At the r2SCAN level, Na5CoH8 (Cmmm) shows an electron DOS effective mass of 0.90 m₀, an effective conduction band density of states (300 K) of 2.1e+19 cm⁻³, an E$_{CB2}$ − E$_{CB1}$ of 1.02 eV, a density of states effective mass of holes of 38 m₀, an effective valence band density of states (300 K) of 5.8e+21 cm⁻³ and an E(VB) − E(VB−1) of 0.00 eV.